Computed values

## O impurity on an interstitial site at the 35.4° Σ27 (1 -4 1)/(-11 -4 5) asymmetric boundary in bcc W, site ranked 46 of 88 from the most stable by a learned potential, 0.78 solute atoms per nm²
PBEsol results
remark: not checked against measurements; it moved off that site as it relaxed
segregation energy E_seg, referenced to the lowest-energy site in bulk W (negative means segregation is favorable): -2.22 eV